DFT results

HSE06+BSE gives SiF4 (space group #15) a binding energy of the lowest direct exciton of 3.293 eV, an energy of the lowest bright exciton of 8.088 eV and a refractive index at 589 nm with excitons of 1.358.